First-principles data

With DFT (PBEsol), we obtain for TaVSb₂O₁₀ (Cm, monoclinic) (remark: doubtful: it includes the strain energy of another functional's geometry) an energy of mixing from TaSbO5 and VSbO5 in the Pm structure of -2.516 meV/atom.